tetragonal (P42/nmc) phase of ZrO₂ doped with Mg on 3.12% of cation sites, with 1.56% of the O sites vacant for charge compensation, -1% biaxial strain relative to the polar phase's (001) plane, lowest-energy orientation for this phase, one Zr₃₁MgO₆₃ SQS cell by r²SCAN+rVV10 → average dynamical charge of Mg, Born (transverse) 2.32 e, average dynamical charge of Zr, Born (transverse) 5.41 e, average dynamical charge of O, Born (transverse) -2.70 e